Relaxed structures from a DFT study of these cases:
- a 2-atom Fe cluster on bare wurtzite ZnO(10-10)
- a single Fe adatom on bare wurtzite ZnO(10-10)
- a 3-atom Fe cluster on bare wurtzite ZnO(10-10)
- a 4-atom Fe cluster on bare wurtzite ZnO(10-10)
- a 5-atom Fe cluster on bare wurtzite ZnO(10-10)
- a 6-atom Fe cluster on bare wurtzite ZnO(10-10)

They can include metastable forms and reference structures, such as a clean host or a free molecule. Learned potentials proposed many of the starting structures, and made any amorphous part.

A slab (Fe4O64Zn64, net moment 12 μB), relaxed in rev-vdW-DF2 with the first 64 atoms held:
132
Lattice="12.9027 0 0 0 10.3924 0 0 0 27.8" pbc="T T F"
O 1.607 1.972 2
O 4.833 1.972 2
O 8.059 1.972 2
O 11.284 1.972 2
O 1.607 7.168 2
O 4.833 7.168 2
O 8.059 7.168 2
O 11.284 7.168 2
Zn 1.607 0.163 2.344
Zn 4.833 0.163 2.344
Zn 8.059 0.163 2.344
Zn 11.284 0.163 2.344
Zn 1.607 5.359 2.344
Zn 4.833 5.359 2.344
Zn 8.059 5.359 2.344
Zn 11.284 5.359 2.344
Zn 3.22 2.578 2.815
Zn 6.446 2.578 2.815
Zn 9.671 2.578 2.815
Zn 12.897 2.578 2.815
Zn 3.22 7.774 2.815
Zn 6.446 7.774 2.815
Zn 9.671 7.774 2.815
Zn 12.897 7.774 2.815
O 3.22 4.541 2.964
O 6.446 4.541 2.964
O 9.671 4.541 2.964
O 12.897 4.541 2.964
O 3.22 9.737 2.964
O 6.446 9.737 2.964
O 9.671 9.737 2.964
O 12.897 9.737 2.964
O 3.22 1.941 4.765
O 6.446 1.941 4.765
O 9.671 1.941 4.765
O 12.897 1.941 4.765
O 3.22 7.137 4.765
O 6.446 7.137 4.765
O 9.671 7.137 4.765
O 12.897 7.137 4.765
Zn 3.22 5.179 4.878
Zn 6.446 5.179 4.878
Zn 9.671 5.179 4.878
Zn 12.897 5.179 4.878
Zn 3.22 10.376 4.878
Zn 6.446 10.376 4.878
Zn 9.671 10.376 4.878
Zn 12.897 10.376 4.878
Zn 1.607 2.556 5.675
Zn 4.833 2.556 5.675
Zn 8.059 2.556 5.675
Zn 11.284 2.556 5.675
Zn 1.607 7.752 5.675
Zn 4.833 7.752 5.675
Zn 8.059 7.752 5.675
Zn 11.284 7.752 5.675
O 1.607 4.53 5.758
O 4.833 4.53 5.758
O 8.059 4.53 5.758
O 11.284 4.53 5.758
O 1.607 9.726 5.758
O 4.833 9.726 5.758
O 8.059 9.726 5.758
O 11.284 9.726 5.758
O 1.602 1.933 7.587
O 4.819 1.941 7.585
O 8.072 1.941 7.585
O 11.289 1.933 7.587
O 1.63 7.14 7.608
O 4.832 7.13 7.571
O 8.059 7.13 7.571
O 11.261 7.14 7.608
Zn 1.606 5.159 7.669
Zn 4.831 5.16 7.651
Zn 8.06 5.16 7.651
Zn 11.285 5.159 7.669
Zn 1.603 10.329 7.672
Zn 4.811 10.341 7.659
Zn 8.08 10.341 7.659
Zn 11.288 10.329 7.672
Zn 6.446 2.503 8.505
Zn 3.209 2.553 8.514
Zn 9.682 2.553 8.514
Zn 12.897 2.575 8.507
Zn 12.897 7.75 8.52
Zn 6.446 7.818 8.502
O 3.232 4.534 8.636
O 6.446 4.487 8.604
O 9.659 4.534 8.636
O 12.897 4.551 8.641
Zn 3.264 7.766 8.573
Zn 9.627 7.766 8.572
O 3.215 9.742 8.624
O 9.677 9.742 8.624
O 12.897 9.727 8.624
O 6.446 9.791 8.583
O 6.446 7.166 10.326
O 12.897 1.93 10.438
Zn 6.446 5.244 10.411
O 3.214 1.914 10.454
O 6.446 1.91 10.466
O 9.677 1.914 10.454
Zn 3.152 5.207 10.535
Zn 9.739 5.207 10.534
O 12.897 7.133 10.472
O 3.276 7.155 10.498
O 9.615 7.156 10.497
Zn 12.897 5.162 10.625
Zn 6.445 10.239 10.57
Zn 3.249 10.287 10.605
Zn 9.642 10.287 10.605
Zn 12.897 10.339 10.59
Zn 4.826 2.647 11.132
Zn 8.065 2.646 11.132
Zn 1.601 2.722 11.125
Zn 11.29 2.722 11.125
Zn 1.634 7.941 11.127
Zn 11.257 7.941 11.127
O 1.619 4.547 11.484
O 4.821 4.527 11.475
O 8.07 4.527 11.474
O 11.271 4.548 11.484
O 4.845 9.705 11.461
O 8.047 9.706 11.46
O 1.605 9.77 11.467
O 11.286 9.77 11.467
Zn 4.919 7.789 11.559
Zn 7.973 7.79 11.559
Fe 5.304 5.598 12.968
Fe 7.589 5.598 12.967
Fe 6.446 7.51 13.663
Fe 6.447 5.596 14.983

A slab (Fe5O64Zn64, net moment 17.7 μB), relaxed in r2SCAN+rVV10 with the first 64 atoms held:
133
Lattice="12.9027 0 0 0 10.3924 0 0 0 27.8" pbc="T T F"
O 1.607 1.972 2
O 4.833 1.972 2
O 8.059 1.972 2
O 11.284 1.972 2
O 1.607 7.168 2
O 4.833 7.168 2
O 8.059 7.168 2
O 11.284 7.168 2
Zn 1.607 0.163 2.344
Zn 4.833 0.163 2.344
Zn 8.059 0.163 2.344
Zn 11.284 0.163 2.344
Zn 1.607 5.359 2.344
Zn 4.833 5.359 2.344
Zn 8.059 5.359 2.344
Zn 11.284 5.359 2.344
Zn 3.22 2.578 2.815
Zn 6.446 2.578 2.815
Zn 9.671 2.578 2.815
Zn 12.897 2.578 2.815
Zn 3.22 7.774 2.815
Zn 6.446 7.774 2.815
Zn 9.671 7.774 2.815
Zn 12.897 7.774 2.815
O 3.22 4.541 2.964
O 6.446 4.541 2.964
O 9.671 4.541 2.964
O 12.897 4.541 2.964
O 3.22 9.737 2.964
O 6.446 9.737 2.964
O 9.671 9.737 2.964
O 12.897 9.737 2.964
O 3.22 1.941 4.765
O 6.446 1.941 4.765
O 9.671 1.941 4.765
O 12.897 1.941 4.765
O 3.22 7.137 4.765
O 6.446 7.137 4.765
O 9.671 7.137 4.765
O 12.897 7.137 4.765
Zn 3.22 5.179 4.878
Zn 6.446 5.179 4.878
Zn 9.671 5.179 4.878
Zn 12.897 5.179 4.878
Zn 3.22 10.376 4.878
Zn 6.446 10.376 4.878
Zn 9.671 10.376 4.878
Zn 12.897 10.376 4.878
Zn 1.607 2.556 5.675
Zn 4.833 2.556 5.675
Zn 8.059 2.556 5.675
Zn 11.284 2.556 5.675
Zn 1.607 7.752 5.675
Zn 4.833 7.752 5.675
Zn 8.059 7.752 5.675
Zn 11.284 7.752 5.675
O 1.607 4.53 5.758
O 4.833 4.53 5.758
O 8.059 4.53 5.758
O 11.284 4.53 5.758
O 1.607 9.726 5.758
O 4.833 9.726 5.758
O 8.059 9.726 5.758
O 11.284 9.726 5.758
O 1.606 1.932 7.573
O 4.822 1.947 7.57
O 8.073 1.947 7.57
O 11.287 1.931 7.573
Zn 1.604 5.168 7.637
Zn 4.825 5.174 7.613
Zn 8.068 5.174 7.612
Zn 11.29 5.167 7.637
O 1.627 7.142 7.591
O 4.834 7.135 7.556
O 8.052 7.135 7.559
O 11.265 7.142 7.59
Zn 1.592 10.342 7.635
Zn 11.298 10.341 7.636
Zn 4.81 10.366 7.608
Zn 8.084 10.366 7.607
Zn 3.209 2.585 8.447
Zn 6.447 2.562 8.421
Zn 9.684 2.584 8.449
Zn 6.442 7.807 8.444
Zn 12.898 2.583 8.451
Zn 3.257 7.775 8.498
Zn 9.633 7.774 8.495
Zn 12.897 7.768 8.463
O 6.448 9.775 8.507
O 3.236 4.549 8.585
O 6.447 4.526 8.551
O 9.659 4.548 8.582
O 12.898 4.548 8.585
O 3.223 9.746 8.559
O 9.668 9.745 8.563
O 12.896 9.734 8.589
Zn 6.454 5.274 10.335
O 6.426 7.219 10.297
O 3.221 1.944 10.387
O 6.451 1.923 10.358
O 9.674 1.937 10.388
O 12.899 1.933 10.38
O 12.896 7.144 10.402
O 3.286 7.178 10.418
O 9.601 7.177 10.412
Zn 6.45 10.32 10.366
Zn 3.167 10.352 10.445
Zn 3.177 5.223 10.458
Zn 9.72 5.222 10.456
Zn 12.9 5.179 10.527
Zn 9.72 10.346 10.451
Zn 12.895 10.35 10.531
Zn 4.843 2.679 11.015
Zn 8.057 2.685 11.015
Zn 1.597 2.763 10.996
Zn 11.296 2.761 10.995
Zn 1.629 7.936 11.015
Zn 11.257 7.933 11.016
O 4.825 9.783 11.315
O 8.066 9.766 11.332
O 4.859 4.548 11.374
O 8.049 4.547 11.374
O 1.63 4.576 11.361
O 11.268 4.574 11.359
O 1.615 9.758 11.369
O 11.275 9.754 11.373
Zn 4.877 7.706 11.48
Zn 7.999 7.693 11.465
Fe 5.295 5.557 12.941
Fe 7.59 5.608 12.913
Fe 5.327 9.645 13.118
Fe 7.581 9.608 13.145
Fe 6.432 7.575 13.652

A slab (Fe5O64Zn64, net moment 17.7 μB), relaxed in r2SCAN+rVV10 with the first 64 atoms held:
133
Lattice="12.9027 0 0 0 10.3924 0 0 0 27.8" pbc="T T F"
O 1.607 1.972 2
O 4.833 1.972 2
O 8.059 1.972 2
O 11.284 1.972 2
O 1.607 7.168 2
O 4.833 7.168 2
O 8.059 7.168 2
O 11.284 7.168 2
Zn 1.607 0.163 2.344
Zn 4.833 0.163 2.344
Zn 8.059 0.163 2.344
Zn 11.284 0.163 2.344
Zn 1.607 5.359 2.344
Zn 4.833 5.359 2.344
Zn 8.059 5.359 2.344
Zn 11.284 5.359 2.344
Zn 3.22 2.578 2.815
Zn 6.446 2.578 2.815
Zn 9.671 2.578 2.815
Zn 12.897 2.578 2.815
Zn 3.22 7.774 2.815
Zn 6.446 7.774 2.815
Zn 9.671 7.774 2.815
Zn 12.897 7.774 2.815
O 3.22 4.541 2.964
O 6.446 4.541 2.964
O 9.671 4.541 2.964
O 12.897 4.541 2.964
O 3.22 9.737 2.964
O 6.446 9.737 2.964
O 9.671 9.737 2.964
O 12.897 9.737 2.964
O 3.22 1.941 4.765
O 6.446 1.941 4.765
O 9.671 1.941 4.765
O 12.897 1.941 4.765
O 3.22 7.137 4.765
O 6.446 7.137 4.765
O 9.671 7.137 4.765
O 12.897 7.137 4.765
Zn 3.22 5.179 4.878
Zn 6.446 5.179 4.878
Zn 9.671 5.179 4.878
Zn 12.897 5.179 4.878
Zn 3.22 10.376 4.878
Zn 6.446 10.376 4.878
Zn 9.671 10.376 4.878
Zn 12.897 10.376 4.878
Zn 1.607 2.556 5.675
Zn 4.833 2.556 5.675
Zn 8.059 2.556 5.675
Zn 11.284 2.556 5.675
Zn 1.607 7.752 5.675
Zn 4.833 7.752 5.675
Zn 8.059 7.752 5.675
Zn 11.284 7.752 5.675
O 1.607 4.53 5.758
O 4.833 4.53 5.758
O 8.059 4.53 5.758
O 11.284 4.53 5.758
O 1.607 9.726 5.758
O 4.833 9.726 5.758
O 8.059 9.726 5.758
O 11.284 9.726 5.758
O 4.837 7.124 7.545
O 1.597 1.945 7.568
O 4.836 1.946 7.577
O 8.068 1.925 7.57
O 11.295 1.935 7.58
Zn 1.597 5.172 7.617
Zn 4.838 5.162 7.614
Zn 8.071 5.165 7.632
Zn 11.292 5.154 7.644
O 1.61 7.138 7.556
O 8.032 7.138 7.586
O 11.274 7.129 7.567
Zn 8.069 10.336 7.638
Zn 11.278 10.348 7.644
Zn 1.585 10.368 7.611
Zn 4.848 10.365 7.614
Zn 3.211 2.548 8.445
Zn 6.462 2.573 8.441
Zn 3.236 7.822 8.404
Zn 12.899 7.804 8.414
Zn 9.676 2.582 8.45
Zn 12.899 2.571 8.473
Zn 6.406 7.769 8.497
Zn 9.658 7.762 8.461
O 3.215 9.787 8.542
O 0.018 4.536 8.596
O 3.216 4.513 8.551
O 6.439 4.536 8.562
O 9.676 4.546 8.584
O 6.436 9.739 8.562
O 9.674 9.728 8.582
O 0.006 9.768 8.595
O 3.26 7.2 10.248
Zn 3.255 5.254 10.339
O 12.855 7.152 10.293
O 3.167 1.941 10.407
O 6.461 1.907 10.372
O 9.679 1.929 10.377
O 0.058 1.968 10.434
Zn 6.512 5.218 10.425
O 9.654 7.136 10.398
O 6.371 7.172 10.408
Zn 3.168 10.332 10.415
Zn 9.683 5.17 10.53
Zn 12.857 5.206 10.483
Zn 6.479 10.317 10.458
Zn 9.668 10.35 10.523
Zn 0.009 10.371 10.515
Zn 4.835 2.623 10.995
Zn 8.07 2.749 10.992
Zn 11.289 2.733 10.999
Zn 8.02 7.923 11.025
Zn 11.271 7.972 10.989
Zn 1.621 2.861 11.06
Zn 1.583 7.706 11.144
O 4.848 4.489 11.31
O 8.044 4.563 11.35
O 4.811 9.769 11.35
O 11.305 4.548 11.361
O 1.622 9.7 11.427
O 8.051 9.747 11.366
O 11.306 9.783 11.36
O 1.661 4.721 11.475
Zn 4.767 7.685 11.495
Fe 4.604 5.553 12.875
Fe 2.254 6.048 12.912
Fe 2.146 8.947 13.178
Fe 4.377 9.653 13.175
Fe 3.764 7.506 13.988

A slab (Fe5O64Zn64, net moment 17.9 μB), relaxed in r2SCAN+rVV10 with the first 64 atoms held:
133
Lattice="12.9027 0 0 0 10.3924 0 0 0 27.8" pbc="T T F"
O 1.607 1.972 2
O 4.833 1.972 2
O 8.059 1.972 2
O 11.284 1.972 2
O 1.607 7.168 2
O 4.833 7.168 2
O 8.059 7.168 2
O 11.284 7.168 2
Zn 1.607 0.163 2.344
Zn 4.833 0.163 2.344
Zn 8.059 0.163 2.344
Zn 11.284 0.163 2.344
Zn 1.607 5.359 2.344
Zn 4.833 5.359 2.344
Zn 8.059 5.359 2.344
Zn 11.284 5.359 2.344
Zn 3.22 2.578 2.815
Zn 6.446 2.578 2.815
Zn 9.671 2.578 2.815
Zn 12.897 2.578 2.815
Zn 3.22 7.774 2.815
Zn 6.446 7.774 2.815
Zn 9.671 7.774 2.815
Zn 12.897 7.774 2.815
O 3.22 4.541 2.964
O 6.446 4.541 2.964
O 9.671 4.541 2.964
O 12.897 4.541 2.964
O 3.22 9.737 2.964
O 6.446 9.737 2.964
O 9.671 9.737 2.964
O 12.897 9.737 2.964
O 3.22 1.941 4.765
O 6.446 1.941 4.765
O 9.671 1.941 4.765
O 12.897 1.941 4.765
O 3.22 7.137 4.765
O 6.446 7.137 4.765
O 9.671 7.137 4.765
O 12.897 7.137 4.765
Zn 3.22 5.179 4.878
Zn 6.446 5.179 4.878
Zn 9.671 5.179 4.878
Zn 12.897 5.179 4.878
Zn 3.22 10.376 4.878
Zn 6.446 10.376 4.878
Zn 9.671 10.376 4.878
Zn 12.897 10.376 4.878
Zn 1.607 2.556 5.675
Zn 4.833 2.556 5.675
Zn 8.059 2.556 5.675
Zn 11.284 2.556 5.675
Zn 1.607 7.752 5.675
Zn 4.833 7.752 5.675
Zn 8.059 7.752 5.675
Zn 11.284 7.752 5.675
O 1.607 4.53 5.758
O 4.833 4.53 5.758
O 8.059 4.53 5.758
O 11.284 4.53 5.758
O 1.607 9.726 5.758
O 4.833 9.726 5.758
O 8.059 9.726 5.758
O 11.284 9.726 5.758
O 1.604 1.934 7.572
O 4.819 1.949 7.57
O 8.074 1.948 7.569
O 11.288 1.933 7.572
Zn 1.603 5.17 7.636
Zn 4.825 5.177 7.612
Zn 8.07 5.177 7.612
Zn 11.291 5.169 7.636
O 1.626 7.144 7.59
O 4.832 7.137 7.554
O 8.053 7.137 7.556
O 11.264 7.143 7.589
Zn 1.59 10.344 7.634
Zn 11.299 10.343 7.635
Zn 4.807 10.367 7.608
Zn 8.085 10.367 7.607
Zn 3.207 2.59 8.446
Zn 6.447 2.564 8.417
Zn 9.686 2.586 8.448
Zn 6.442 7.814 8.443
Zn 12.897 2.585 8.452
O 6.447 4.526 8.545
Zn 3.257 7.779 8.498
Zn 9.632 7.779 8.494
Zn 12.896 7.771 8.462
O 6.447 9.781 8.503
O 9.661 4.549 8.581
O 12.899 4.549 8.586
O 3.234 4.552 8.584
O 3.219 9.749 8.559
O 9.671 9.749 8.563
O 12.896 9.736 8.589
Zn 6.454 5.282 10.33
O 6.428 7.22 10.29
O 6.453 1.928 10.354
O 9.675 1.943 10.386
O 12.897 1.937 10.38
O 3.216 1.951 10.383
O 3.282 7.184 10.416
O 9.603 7.181 10.409
O 12.894 7.151 10.401
Zn 6.452 10.325 10.366
Zn 3.163 10.36 10.444
Zn 3.173 5.23 10.456
Zn 9.725 5.229 10.454
Zn 12.9 5.186 10.531
Zn 9.719 10.351 10.453
Zn 12.894 10.355 10.536
Zn 4.841 2.685 11.002
Zn 8.058 2.697 11.005
Zn 1.593 2.769 10.998
Zn 11.296 2.766 10.997
Zn 1.628 7.945 11.015
Zn 11.256 7.941 11.014
O 4.822 9.792 11.309
O 8.066 9.766 11.326
O 1.629 4.581 11.364
O 4.856 4.551 11.366
O 8.049 4.557 11.366
O 11.269 4.578 11.361
O 1.614 9.765 11.373
O 11.274 9.761 11.375
Zn 4.877 7.708 11.478
Zn 7.999 7.692 11.468
Fe 5.297 5.551 12.94
Fe 7.579 5.599 12.917
Fe 5.321 9.635 13.113
Fe 7.57 9.603 13.137
Fe 6.43 7.569 13.642

A slab (Fe5O64Zn64, net moment 17.9 μB), relaxed in r2SCAN+rVV10 with the first 64 atoms held:
133
Lattice="12.9027 0 0 0 10.3924 0 0 0 27.8" pbc="T T F"
O 1.607 1.972 2
O 4.833 1.972 2
O 8.059 1.972 2
O 11.284 1.972 2
O 1.607 7.168 2
O 4.833 7.168 2
O 8.059 7.168 2
O 11.284 7.168 2
Zn 1.607 0.163 2.344
Zn 4.833 0.163 2.344
Zn 8.059 0.163 2.344
Zn 11.284 0.163 2.344
Zn 1.607 5.359 2.344
Zn 4.833 5.359 2.344
Zn 8.059 5.359 2.344
Zn 11.284 5.359 2.344
Zn 3.22 2.578 2.815
Zn 6.446 2.578 2.815
Zn 9.671 2.578 2.815
Zn 12.897 2.578 2.815
Zn 3.22 7.774 2.815
Zn 6.446 7.774 2.815
Zn 9.671 7.774 2.815
Zn 12.897 7.774 2.815
O 3.22 4.541 2.964
O 6.446 4.541 2.964
O 9.671 4.541 2.964
O 12.897 4.541 2.964
O 3.22 9.737 2.964
O 6.446 9.737 2.964
O 9.671 9.737 2.964
O 12.897 9.737 2.964
O 3.22 1.941 4.765
O 6.446 1.941 4.765
O 9.671 1.941 4.765
O 12.897 1.941 4.765
O 3.22 7.137 4.765
O 6.446 7.137 4.765
O 9.671 7.137 4.765
O 12.897 7.137 4.765
Zn 3.22 5.179 4.878
Zn 6.446 5.179 4.878
Zn 9.671 5.179 4.878
Zn 12.897 5.179 4.878
Zn 3.22 10.376 4.878
Zn 6.446 10.376 4.878
Zn 9.671 10.376 4.878
Zn 12.897 10.376 4.878
Zn 1.607 2.556 5.675
Zn 4.833 2.556 5.675
Zn 8.059 2.556 5.675
Zn 11.284 2.556 5.675
Zn 1.607 7.752 5.675
Zn 4.833 7.752 5.675
Zn 8.059 7.752 5.675
Zn 11.284 7.752 5.675
O 1.607 4.53 5.758
O 4.833 4.53 5.758
O 8.059 4.53 5.758
O 11.284 4.53 5.758
O 1.607 9.726 5.758
O 4.833 9.726 5.758
O 8.059 9.726 5.758
O 11.284 9.726 5.758
O 4.836 7.125 7.544
O 1.597 1.946 7.568
O 4.836 1.946 7.577
O 8.068 1.925 7.569
O 11.294 1.936 7.58
Zn 1.597 5.173 7.617
Zn 4.838 5.163 7.614
Zn 8.072 5.165 7.632
Zn 11.292 5.154 7.644
O 1.61 7.139 7.555
O 8.032 7.138 7.584
O 11.274 7.129 7.565
Zn 8.07 10.336 7.638
Zn 11.277 10.348 7.644
Zn 1.584 10.368 7.611
Zn 4.849 10.366 7.615
Zn 3.211 2.549 8.445
Zn 6.462 2.573 8.441
Zn 3.237 7.824 8.406
Zn 12.898 7.806 8.413
Zn 9.676 2.583 8.451
Zn 12.898 2.571 8.474
O 3.216 4.514 8.549
Zn 6.405 7.771 8.496
Zn 9.657 7.762 8.461
O 3.214 9.789 8.54
O 0.018 4.536 8.596
O 6.44 4.536 8.562
O 9.676 4.545 8.584
O 6.438 9.74 8.561
O 9.675 9.728 8.583
O 0.005 9.769 8.594
O 3.259 7.2 10.246
Zn 3.256 5.257 10.34
O 12.852 7.154 10.291
O 3.166 1.944 10.406
O 6.462 1.909 10.371
O 9.678 1.931 10.376
O 0.057 1.971 10.432
Zn 6.513 5.219 10.425
O 9.653 7.137 10.397
O 6.374 7.172 10.404
Zn 3.168 10.334 10.415
Zn 9.683 5.171 10.532
Zn 12.855 5.209 10.483
Zn 6.479 10.318 10.459
Zn 0.008 10.374 10.515
Zn 9.667 10.352 10.525
Zn 4.835 2.624 10.996
Zn 11.288 2.733 11.002
Zn 8.07 2.751 10.994
Zn 8.02 7.925 11.025
Zn 11.27 7.976 10.987
Zn 1.619 2.864 11.059
Zn 1.582 7.708 11.143
O 4.848 4.49 11.308
O 4.81 9.767 11.346
O 11.304 4.549 11.362
O 8.044 4.564 11.351
O 1.621 9.702 11.423
O 8.051 9.748 11.365
O 11.305 9.787 11.36
O 1.659 4.722 11.471
Zn 4.769 7.684 11.496
Fe 4.605 5.554 12.876
Fe 2.254 6.052 12.906
Fe 2.142 8.953 13.176
Fe 4.373 9.653 13.173
Fe 3.76 7.509 13.985

A slab (Fe5O64Zn64, net moment 16 μB), relaxed in r2SCAN+rVV10 with the first 64 atoms held:
133
Lattice="12.9027 0 0 0 10.3924 0 0 0 27.8" pbc="T T F"
O 1.607 1.972 2
O 4.833 1.972 2
O 8.059 1.972 2
O 11.284 1.972 2
O 1.607 7.168 2
O 4.833 7.168 2
O 8.059 7.168 2
O 11.284 7.168 2
Zn 1.607 0.163 2.344
Zn 4.833 0.163 2.344
Zn 8.059 0.163 2.344
Zn 11.284 0.163 2.344
Zn 1.607 5.359 2.344
Zn 4.833 5.359 2.344
Zn 8.059 5.359 2.344
Zn 11.284 5.359 2.344
Zn 3.22 2.578 2.815
Zn 6.446 2.578 2.815
Zn 9.671 2.578 2.815
Zn 12.897 2.578 2.815
Zn 3.22 7.774 2.815
Zn 6.446 7.774 2.815
Zn 9.671 7.774 2.815
Zn 12.897 7.774 2.815
O 3.22 4.541 2.964
O 6.446 4.541 2.964
O 9.671 4.541 2.964
O 12.897 4.541 2.964
O 3.22 9.737 2.964
O 6.446 9.737 2.964
O 9.671 9.737 2.964
O 12.897 9.737 2.964
O 3.22 1.941 4.765
O 6.446 1.941 4.765
O 9.671 1.941 4.765
O 12.897 1.941 4.765
O 3.22 7.137 4.765
O 6.446 7.137 4.765
O 9.671 7.137 4.765
O 12.897 7.137 4.765
Zn 3.22 5.179 4.878
Zn 6.446 5.179 4.878
Zn 9.671 5.179 4.878
Zn 12.897 5.179 4.878
Zn 3.22 10.376 4.878
Zn 6.446 10.376 4.878
Zn 9.671 10.376 4.878
Zn 12.897 10.376 4.878
Zn 1.607 2.556 5.675
Zn 4.833 2.556 5.675
Zn 8.059 2.556 5.675
Zn 11.284 2.556 5.675
Zn 1.607 7.752 5.675
Zn 4.833 7.752 5.675
Zn 8.059 7.752 5.675
Zn 11.284 7.752 5.675
O 1.607 4.53 5.758
O 4.833 4.53 5.758
O 8.059 4.53 5.758
O 11.284 4.53 5.758
O 1.607 9.726 5.758
O 4.833 9.726 5.758
O 8.059 9.726 5.758
O 11.284 9.726 5.758
O 8.052 7.121 7.529
O 11.311 7.112 7.523
O 1.602 1.923 7.577
O 4.838 1.93 7.579
O 8.057 1.95 7.573
O 11.277 1.946 7.575
Zn 1.605 5.14 7.645
Zn 4.84 5.141 7.646
Zn 11.281 5.144 7.633
Zn 8.065 5.152 7.631
O 1.627 7.113 7.55
O 4.828 7.115 7.55
Zn 4.821 10.344 7.648
Zn 8.041 10.376 7.622
Zn 11.293 10.372 7.626
Zn 1.606 10.336 7.653
Zn 9.686 7.873 8.281
Zn 0.008 7.796 8.387
Zn 6.445 7.805 8.384
Zn 9.666 2.522 8.494
Zn 12.894 2.542 8.475
Zn 3.218 2.579 8.45
Zn 6.447 2.558 8.478
Zn 3.227 7.742 8.463
O 3.223 4.538 8.584
O 6.47 4.522 8.59
O 9.671 4.49 8.588
O 12.88 4.506 8.582
O 3.216 9.71 8.578
O 6.457 9.764 8.593
O 9.664 9.819 8.59
O 12.872 9.753 8.602
O 9.718 7.169 10.072
O 0.092 7.111 10.245
O 6.41 7.137 10.248
O 3.221 1.917 10.369
O 12.834 1.912 10.426
O 6.509 1.954 10.432
Zn 9.681 5.246 10.389
O 3.243 7.118 10.396
O 9.652 1.956 10.476
Zn 3.224 5.149 10.543
Zn 0.072 5.167 10.464
Zn 6.385 5.198 10.472
Zn 3.21 10.345 10.52
Zn 9.648 10.339 10.518
Zn 6.471 10.36 10.527
Zn 12.828 10.315 10.552
Zn 1.596 2.688 11.003
Zn 4.833 2.711 11.004
Zn 11.344 7.637 11.048
Zn 8.094 7.714 10.991
Zn 1.634 7.96 10.992
Zn 4.858 7.967 10.99
Zn 8.062 2.842 11.095
Zn 11.273 2.79 11.066
O 1.607 4.504 11.361
O 4.849 4.526 11.362
O 1.573 9.77 11.352
O 4.847 9.779 11.353
O 8.071 4.709 11.494
O 11.286 4.65 11.466
O 11.213 9.633 11.473
O 8.059 9.667 11.469
Fe 8.539 6.103 12.843
Fe 10.879 5.95 12.925
Fe 10.625 8.631 13.077
Fe 8.292 8.704 13.206
Fe 9.604 7.208 14.52

A slab (Fe5O64Zn64, net moment 16 μB), relaxed in r2SCAN+rVV10 with the first 64 atoms held:
133
Lattice="12.9027 0 0 0 10.3924 0 0 0 27.8" pbc="T T F"
O 1.607 1.972 2
O 4.833 1.972 2
O 8.059 1.972 2
O 11.284 1.972 2
O 1.607 7.168 2
O 4.833 7.168 2
O 8.059 7.168 2
O 11.284 7.168 2
Zn 1.607 0.163 2.344
Zn 4.833 0.163 2.344
Zn 8.059 0.163 2.344
Zn 11.284 0.163 2.344
Zn 1.607 5.359 2.344
Zn 4.833 5.359 2.344
Zn 8.059 5.359 2.344
Zn 11.284 5.359 2.344
Zn 3.22 2.578 2.815
Zn 6.446 2.578 2.815
Zn 9.671 2.578 2.815
Zn 12.897 2.578 2.815
Zn 3.22 7.774 2.815
Zn 6.446 7.774 2.815
Zn 9.671 7.774 2.815
Zn 12.897 7.774 2.815
O 3.22 4.541 2.964
O 6.446 4.541 2.964
O 9.671 4.541 2.964
O 12.897 4.541 2.964
O 3.22 9.737 2.964
O 6.446 9.737 2.964
O 9.671 9.737 2.964
O 12.897 9.737 2.964
O 3.22 1.941 4.765
O 6.446 1.941 4.765
O 9.671 1.941 4.765
O 12.897 1.941 4.765
O 3.22 7.137 4.765
O 6.446 7.137 4.765
O 9.671 7.137 4.765
O 12.897 7.137 4.765
Zn 3.22 5.179 4.878
Zn 6.446 5.179 4.878
Zn 9.671 5.179 4.878
Zn 12.897 5.179 4.878
Zn 3.22 10.376 4.878
Zn 6.446 10.376 4.878
Zn 9.671 10.376 4.878
Zn 12.897 10.376 4.878
Zn 1.607 2.556 5.675
Zn 4.833 2.556 5.675
Zn 8.059 2.556 5.675
Zn 11.284 2.556 5.675
Zn 1.607 7.752 5.675
Zn 4.833 7.752 5.675
Zn 8.059 7.752 5.675
Zn 11.284 7.752 5.675
O 1.607 4.53 5.758
O 4.833 4.53 5.758
O 8.059 4.53 5.758
O 11.284 4.53 5.758
O 1.607 9.726 5.758
O 4.833 9.726 5.758
O 8.059 9.726 5.758
O 11.284 9.726 5.758
O 11.28 7.126 7.541
O 1.614 1.932 7.559
O 4.825 1.931 7.56
O 8.042 1.938 7.556
O 11.296 1.942 7.56
Zn 1.603 5.17 7.642
Zn 4.835 5.168 7.642
Zn 8.054 5.175 7.62
Zn 11.282 5.172 7.625
O 1.585 7.138 7.578
O 4.857 7.137 7.58
O 8.073 7.131 7.551
Zn 1.617 10.34 7.64
Zn 4.825 10.339 7.642
Zn 8.039 10.348 7.631
Zn 11.304 10.351 7.631
Zn 9.667 2.523 8.43
Zn 0.007 2.57 8.44
Zn 3.219 2.588 8.44
Zn 6.433 2.563 8.442
O 9.664 4.492 8.539
Zn 3.219 7.759 8.453
Zn 6.496 7.779 8.498
Zn 9.683 7.825 8.47
Zn 12.847 7.779 8.501
O 0.005 9.742 8.54
O 6.437 9.74 8.545
O 9.671 9.784 8.502
O 3.22 4.548 8.569
O 6.46 4.529 8.57
O 12.882 4.533 8.567
O 3.22 9.722 8.555
Zn 9.649 5.27 10.325
O 9.716 7.184 10.283
O 0.01 1.915 10.355
O 3.215 1.929 10.351
O 6.434 1.911 10.36
O 9.658 1.896 10.357
O 3.221 7.136 10.383
O 6.5 7.147 10.39
O 12.842 7.162 10.387
Zn 0.035 5.227 10.452
Zn 3.219 5.175 10.527
Zn 6.394 5.211 10.452
Zn 9.665 10.237 10.468
Zn 3.218 10.345 10.499
Zn 6.472 10.295 10.503
Zn 12.886 10.299 10.492
Zn 11.283 2.627 10.96
Zn 1.612 2.744 10.975
Zn 4.824 2.731 10.974
Zn 8.049 2.657 10.971
Zn 1.573 7.935 10.991
Zn 4.865 7.944 10.976
O 4.845 4.542 11.339
O 11.267 4.49 11.3
O 1.588 4.554 11.335
O 8.063 9.68 11.297
O 11.283 9.73 11.292
O 1.611 9.753 11.33
O 4.832 9.759 11.321
O 8.056 4.509 11.36
Zn 8.13 7.776 11.447
Zn 11.245 7.836 11.52
Fe 10.842 5.59 12.78
Fe 8.454 5.595 12.905
Fe 9.492 7.554 13.602
Fe 11.719 7.234 14.082
Fe 9.939 5.69 14.913
